Simulation summary

## Au, film, in (111) orientation,, about 7 Å thick, with iron in place of the outermost gold
MS2 results
magnetization M: 2.2 μB/atom

## MnCoSi (010) (No. 62), 3.5 Å thick
DFT-LDA results
magnetization M: 1.3 μB/atom

## TaMoIr2Si2 (No. 26)
GGA-PBEsol results
magnetization M: 0.1 μB/atom

## cementite (Fe3C) (Pnma), (100) surface, 5.0 Å film
GGA-PBE results
magnetization M: 1.7 μB/atom

## CoNiCu (Imm2), (010) surface, 7.0 Å film
GGA-PBEsol results
magnetization M: 0.8 μB/atom

## CaCo2As2, (101) film, about 11 Å thick (on the ordered crystal's own axes), with Sb for the outermost As
GGA-PBEsol results
magnetization M: 0.0 μB/atom

## MnZn (110) (No. 221), 12.7 Å thick
DFT-LDA results
remark: not the ground state
magnetization M: 1.4 μB/atom

## Hf2VS4Se2 (No. 8)
DFT-LDA results
magnetization M: 0.1 μB/atom